{"formula": "Ni₅Al₃", "sg": "#65", "case": "Ni vacancy (V_Ni), axes labelled so that a is shorter than b", "xc": "r2SCAN + transition-state theory with r2SCAN vibrations", "remark": "this method missed its lab check on diffusion in compounds", "log10(D_defect,b / cm² s⁻¹) at 300 °C": -14.3}
{"formula": "bare Ru(0001)", "case": "TaCl5 adsorbed on a full inhibitor layer of aniline (bound by aniline → C6H6N* + ½ H2; 1.9 per nm²), less one molecule per cell,, 1.57 nm² cell", "xc": "transition-state theory on optB88-vdW//r2SCAN+rVV10", "remark": "not checked against measurements; with estimated vibrations", "Arrhenius activation energy of molecular desorption at 400 °C [eV]": 3.43, "base-10 logarithm of the rate constant for desorption of the intact molecule in s⁻¹ at 250 °C": -15.1, "base-10 logarithm of the rate constant for desorption of the intact molecule in s⁻¹ at 400 °C": -7.7, "base-10 logarithm of the rate constant for desorption of the intact molecule in s⁻¹ at 550 °C": -3.0}
{"formula": "amorphous phase of W₂N", "case": "melt-quench model", "xc": "LDA on PBEsol geometries", "remark": "a learned potential made the glass", "density of states at the Fermi energy N(EF) [states/(eV atom)]": 0.50, "energy above the I41/amd crystal [eV/atom]": 0.211}
{"formula": "HZO", "sg": "#7", "case": "interstitial O complexed with a H interstitial (Oᵢ–Hᵢ), polar orthorhombic phase, Hf and Zr in alternate (001) planes, charge -1, at a 3-fold site of O, C1 symmetry, local vibrational mode: the 2nd highest of 3 found about its light atoms, a bend or wag of H across its bond to O", "xc": "r²SCAN", "remark": "further local modes may be missing", "wave number within the harmonic approximation [cm⁻¹]": 1102, "ω_harm (¹⁶O→¹⁸O at defect O) [cm⁻¹]": 1099}
{"formula": "amorphous indium gallium zinc oxide with an atomic ratio of In:Ga:Zn = 1:3:6", "case": "Zn atom (neighbours O at 1.91, 1.93 and 1.98 Å; nearest metal Zn at 2.87 Å; 3.93 Å from the defect) at an O vacancy holding one H (charge 0; as H on metal; the missing O was bonded to 1 Ga and 3 Zn; nearest metals Zn at 1.8 Å, Ga at 1.9 Å, Zn at 2.2 Å, Zn at 2.7 Å and Zn at 3.5 Å)", "xc": "r²SCAN", "remark": "a learned potential made the glass; it may ionize in a larger cell; this form is never the stable one in HSE06", "s-like net spin within the atom's PAW radius [electrons]": 0.015, "p-projected spin density integrated over the atomic PAW sphere [electrons]": 0.015, "local d spin magnetization in the PAW sphere [electrons]": 0.010}
{"formula": "TiN(100) (clean surface)", "case": "reaction [C2H5O]* + HfCl4 → Cl* + [C2H5O]HfCl3 at a full inhibitor layer of ethanol (bound by EtOH → C2H5O* + ½ H2; 6.7 per nm²), less one molecule per cell,, surface cell area 1.78 nm², p = 10 Pa", "xc": "transition-state theory on r2SCAN+rVV10", "remark": "not checked against measurements; in the adsorbed product the ligand only bridges to the surface; with estimated vibrations", "activation energy from the local Arrhenius slope for gaseous product desorption at 250 °C [eV]": 1.59, "log10 of the pre-exponential factor for product desorption in s⁻¹ at 250 °C": 18.7, "lg(k_des/s⁻¹) for gaseous product desorption, T = 250 °C": 3.4}
{"formula": "*NH₃ → *NH₂ + *H on the Ni/Si-terminated NiSi(111) facet", "xc": "harmonic transition-state theory on r2SCAN+rVV10//rev-vdW-DF2", "remark": "the same calculation in rev-vdW-DF2 missed its lab check on barriers", "log10 kf(200 °C) in s⁻¹": 5.9, "log10 kf(300 °C) in s⁻¹": 7.0, "log10 kf(400 °C) in s⁻¹": 7.8, "log10 kb (s⁻¹ per site, unit coverages) at 300 °C": 0.6, "log10 of the reactive sticking coefficient at 300 °C": 0.0}
{"formula": "gas-phase reaction [Y(NHtBu)3]2 → 2 Y(NHtBu)3", "xc": "a collision-limit estimate on r2SCAN-D4//PBE0-D3(BJ)", "remark": "not checked against measurements", "log10 of an upper bound on the high-pressure rate constant in s⁻¹ at 200 °C": -6.9, "log10 of an upper bound on the high-pressure rate constant in s⁻¹ at 300 °C": -2.2, "log10 of an upper bound on the high-pressure rate constant in s⁻¹ at 400 °C": 1.1}
{"formula": "wurtzite ZnO with Ca on 8.33% of the cation sites", "case": "(0001) film at -1% biaxial strain, one quasi-random Zn44Ca4O48 cell", "xc": "LDA", "remark": "the same calculation in r2SCAN+rVV10 missed its lab check", "high-frequency relative permittivity ε∞ perpendicular to c": 4.71, "high-frequency dielectric constant parallel to the c axis": 4.82}
{"formula": "P42/nmc tetragonal HfO₂, Y on 6.25% of cation sites, compensating O vacancies on 1.56% of O sites", "case": "in-plane lattice fixed to the polar phase's (111) plane at -2% biaxial strain, most stable orientation of this phase, one Hf₃₀Y₂O₆₃ special quasirandom structure", "xc": "r2SCAN+rVV10", "remark": "the tetragonal cell is distorted, and is tetragonal only on average", "mean Bader charge on Y atoms [e]": 2.26, "mean Bader charge on Hf atoms [e]": 2.73, "mean Bader charge on O atoms [e]": -1.37}
{"formula": "interfacial Ge dangling bond (Si₂Ge back-bonds) at SiO₂ on unstrained Si₀.₇₅Ge₀.₂₅(001)", "case": "0.9 Å deep in Si₀.₇₅Ge₀.₂₅, measured from interface 1", "xc": "r²SCAN", "remark": "one site in one model; the same calculation in HSE06 failed its lab check on Si and SiC", "thermodynamic charge transition level ε(0/-1) referenced to the Si₀.₇₅Ge₀.₂₅ valence band maximum [eV]": 0.26}
{"formula": "the gas-phase ion-pair formation e⁻ + MoCp(CO) → Mo(CO)⁺ + Cp⁻ + e⁻", "xc": "B2GP-PLYP-D3(BJ)//ωB97X-D3(BJ)", "remark": "not checked against measurements; a ground state's spin is unsure; spin-contaminated", "thermodynamic threshold energy at 0 K [eV]": 8.95}
{"formula": "clean Mo(110)", "case": "reaction Mo(CO)6 → Mo(CO)6* (between the inhibitors) at a full inhibitor layer of butylamine (bound by BuNH2 → C4H10N* + ½ H2; 5.9 per nm²), less one molecule per cell,, cell footprint 1.54 nm²", "xc": "r2SCAN+rVV10", "remark": "not checked against measurements; the top may be a constrained point on the way into the layer", "apparent barrier (transition state vs. separated reactants) [eV]": 1.05}
{"formula": "β-silicon nitride", "case": "Fe on the Si site (Fe_Si), charge -2, spin 2, about Cs symmetry, nucleus: Si with 4 N at 1.65 to 1.75 Å, 3.08 Å from the atom with the most spin", "xc": "HSE06", "remark": "the isotropic part lacks core polarization", "²⁹Si a_iso [MHz]": -0.83, "axial component b of the ²⁹Si hyperfine tensor (A∥ = a + 2b) [MHz]": -0.40}
{"formula": "F-covered α-cristobalite SiO₂(101), 4.9 F per nm²", "case": "etch step (*O)SiF3 + CH3F(g) → *OCH3 + SiF4(g) (CH3F breaking the last Si-O back bond; once the site has reacted with 2 HF), simulation cell with a 1.63 nm² cross-section parallel to the surface", "xc": "r2SCAN+rVV10", "ΔE_ZPE for the barrier measured from the adsorbed state [eV]": -0.07, "zero-point correction to the apparent activation barrier, measured from the separated reactants [eV]": -0.02, "ZPE contribution to the adsorption energy of the unreacted adsorbed state [eV]": 0.05, "ZPVE correction to ΔE_rxn (separated products relative to separated reactants) [eV]": 0.03}
{"formula": "otherwise H-covered Ge(110)", "case": "band of the Ge-H stretch of GeH bonded to three Ge (2 modes per cell) at the reacting site after the step GeH4(g) → GeH3* + H* (at two bonded surface atoms (bare Ge and bare Ge)), 1.4 nm² cell", "xc": "rev-vdW-DF2", "remark": "not checked against measurements; the product may have lower forms", "IR intensity per cell from the dynamic dipole normal to the surface [km/mol]": 20}
{"formula": "mono-H-terminated Si(100)-(2×1) (one H bonded to each dimer atom)", "case": "etch step F2(g) → F (on a further Si and a further Si) + F (on its neighbour Si), with the surface's Si-Si parted (the first reaction of F2 near the Si-Si back bond of (*Ge)(*Si)(*SiH)SiH; Ge in place of one of the site's Si neighbours), simulation cell with a 1.18 nm² cross-section parallel to the surface", "xc": "RPBE//r2SCAN+rVV10", "remark": "not checked against measurements", "reaction energy referenced to the separated reactants [eV]": -4.67}
{"formula": "missing oxygen atom in amorphous In-Ga-Zn oxide with In, Ga and Zn in the atomic ratio 5:1:6", "case": "mean over samples", "xc": "r²SCAN", "remark": "a learned potential made the glass; not checked against measurements", "long-range migration barrier from the lowest-energy site, charge state +2 [eV]": 1.18}
{"formula": "amorphous gallium zinc oxide with an atomic Ga:Zn ratio of 1:5", "case": "Zn atom (neighbours O at 1.89, 1.91, 1.99 and 2.05 Å; nearest metal Zn at 2.85 Å; 6.27 Å from the defect) at an O vacancy holding one H (charge 0; as H on metal; the missing O was bonded to 1 Ga and 3 Zn; nearest metals Ga at 1.7 Å, Zn at 2.2 Å, Zn at 2.3 Å, Zn at 2.7 Å and Zn at 3.3 Å)", "xc": "r²SCAN", "remark": "a learned potential made the glass; it may ionize in a larger cell; this form is never the stable one in HSE06", "s-like net spin within the atom's PAW radius [electrons]": 0.003, "p-projected spin density integrated over the atomic PAW sphere [electrons]": 0.003, "local d spin magnetization in the PAW sphere [electrons]": 0.002}
{"formula": "gold", "sg": "#225", "case": "Co substitutional (Co_Au)", "xc": "r2SCAN + defect scattering theory", "remark": "the functionals differ widely", "residual resistivity per atomic percent in the dilute limit [μΩ cm per at.%]": 0.601}
{"formula": "reduced-density amorphous InGaZnO₄ (ρ = 5.53 g cm⁻³)", "case": "O atom (bonded to 2 Ga; to 2 Ga and 1 Zn without the defect; 2.57 Å from the defect) at an O vacancy (charge +2; the missing O was bonded to 1 In, 2 Ga and 1 Zn; nearest metals In at 2.4 Å, Ga at 2.5 Å, Zn at 2.5 Å, Ga at 2.7 Å and Ga at 3.3 Å)", "xc": "LAK on r2SCAN geometries", "remark": "such values missed their lab check; a learned potential made the glass; the sign means little, as η is near 1", "¹⁷O quadrupole coupling constant (C_Q) [MHz]": 4.28}
{"formula": "gas-phase reaction Cu(OiPr) → CuH + Me2CO", "xc": "ωB97M-V//PBE0-D3(BJ)", "remark": "not checked against measurements", "enthalpy of activation at 298 K (one step) [kJ mol⁻¹]": 95.4, "Gibbs free energy of activation at 298 K and 1 bar (one step) [kJ mol⁻¹]": 97, "Gibbs free energy of activation at 500 K and 1 bar (one step) [kJ mol⁻¹]": 98, "Gibbs free energy of activation at 700 K and 1 bar (one step) [kJ mol⁻¹]": 98}
{"formula": "perovskite modification of NdGaO₃", "case": "orthorhombic Pnma, pseudocubic axes a ≤ b ≤ c, single domain at 0 K, cell clamped at its zero-stress geometry", "xc": "r2SCAN+rVV10 with PBEsol's Born charges and ε∞", "lowest principal value of the static dielectric constant κ": 19.4, "principal static dielectric constant ε2 (ε1 ≤ ε2 ≤ ε3)": 20.7, "static relative permittivity εr (maximum principal value)": 20.7}
{"formula": "diamond (carbon)", "case": "As substitutional (As_C), overall spin moment 0 μB when the defect charge is +1, 1 μB when it is 0", "xc": "DD-r2SCAN", "mass-weighted atomic displacement between the relaxed +1 and 0 charge states [amu^½ Å]": 0.70, "maximum atomic displacement between charge states +1 and 0 [Å]": 0.07}